melt-quenched amorphous InGaZnO$_4$ (quench rate 270 K/ps), Zn atom (bonded to 4 O at 1.91 to 2.08 Å), melt-quench model no. 5, without defects
functional: r2SCAN with semicore states
remark: such values missed their lab check; a learned potential made the glass
zinc-67 quadrupolar coupling C_Q: -18.8 MHz